First-principles data

rhombohedral B3N2As [#155] / rVV10 / frequency of the lowest Γ-point optical mode (negative values denote imaginary frequencies) 19.89 cm⁻¹
trigonal NaFeAlH6 [#149], (0001) biaxial strain, ε = -1.5% / r²SCAN / CBM effective mass 1.08 m_0